Calculated properties

| formula | method | remark | standard deviation among sites of the lowest single-hop barrier for hydrogen hopping from a metal to a hydroxyl, charge state -1 [eV] |
|---|---|---|---|
| interstitial H in amorphous InGaZnO4 of low density (5.53 g/cm³) | HSE06 | a learned potential made the glass; not checked against measurements; only 11 of 32 sites gave a value; in r2SCAN it would probably ionise first at some sites; a larger cell would probably lower r2SCAN's barrier at some sites | 0.33 |